Computed values

When manganese substituted for silicon at the (101) twin boundary in MnP-structured NiSi (areal solute density 1.98 atoms/nm²) is calculated with PBEsol (remark: a lower structure may exist), the Mn solute magnetic moment is 3.59 μB.